- orthorhombic PSb (space group Cmc2_1, #36): HSE06 with spin-orbit coupling theoretical E_g 0.59 eV
- TlBiO2 (space group P2/c): DFT-HSE06 theoretical E_g 1.84 eV
- tetragonal C5N13Na9Sr (space group P4/mmm, #123): DFT-HSE06 theoretical E_g 4.12 eV
- monoclinic MnO10V4 (space group C2, #5): r²SCANh theoretical E_g 1.31 eV
- orthorhombic SSeTl2 (space group Fmmm, #69): DFT-HSE06 theoretical E_g 0.69 eV
- rhombohedral Ba3La4O9 (space group R3, #146): DFT-r2SCAN theoretical E_g 3.33 eV
- trigonal AsIn6P5 (space group P31m, #157): DFT-HSE06 theoretical E_g 1.30 eV
- tetragonal Ir2O12Sc2Sr3 (space group P4_2/n, #86): DFT-r2SCAN theoretical E_g 0.00 eV
- orthorhombic CsGaP2 (space group Cmme, #67): DFT-HSE06 theoretical E_g 1.00 eV
- orthorhombic Br2Zn (space group Ibam, #72): HSE06+D3 theoretical E_g 4.77 eV
- LaSbSiO6 (space group P-6c2): DFT-HSE06 theoretical E_g 5.79 eV
- tetragonal AsCuNa2S4 (space group I-4, #82): DD-RSH-CAM with spin-orbit coupling theoretical E_g 3.30 eV
- tetragonal Cu2SiTe4Zn (space group I-42m, #121): HSE06+D3 theoretical E_g 1.17 eV; vs experiment: band gap = 1.47 eV (stannite, 300 K, direct)
- monoclinic Zn7(CN2)6(OH)F (space group Cm, #8): r²SCAN+rVV10 theoretical E_g 2.93 eV
- monoclinic Ca2HfN4Sn (space group C2/m, #12): TASK theoretical E_g 2.39 eV
- PdO2 (space group P-3m1): DFT-HSE06 theoretical E_g 2.58 eV